DFT results

According to PBEsol+D3(BJ), tetragonal MgHgS2 (space group P-4m2) has a calculated energy gap of 1.36 eV.